Simulation summary

formula	symmetry	theory	result
CNbW	P-3m1	PET-MAD-S 1.6 (machine-learned potential)	ΔH_f -0.3 eV per atom
Al2AsSb	Pmn21	r2SCAN meta-GGA	electron effective mass m* 0.34 m0
BeCdGe2As4	I-4	rMGGAC	calculated E_g (direct) 1.446 eV
Ga5InP7Sc	R3m	SG4	electron effective mass m* 1.14 m0